Simulation summary

| compound | system | method | remark | result |
|---|---|---|---|---|
| vacant In site near the boundary between Al2O3 and In0.5Ga0.5As(110) | depth 2.6 Å in In0.5Ga0.5As from interface 2, the lower (110) In0.5Ga0.5As face in contact with Al2O3, bonded to 4 As | r2SCAN | one site in one model; one charge is only metastable; includes a wider rearrangement of the stack; the defect moves or rebonds away from this site; not converged with the cell's size; an unsure charge correction; the same calculation in HSE06 missed its lab check | trap energy ET − EV for the 0/-1 transition, with respect to the In0.5Ga0.5As valence band -1.38 eV |
| Ga_As point defect near the interface of a coherent In0.5Ga0.5As epilayer on InP(001) | depth in In0.5Ga0.5As = 6.7 Å relative to interface 1, first-shell neighbours 2×Ga, 2×In | HISS | one site in one model; one charge is only metastable; the same calculation in HSE06 missed its lab check | trap energy ET − EV for the -1/-2 transition, with respect to the In0.5Ga0.5As valence band 0.92 eV |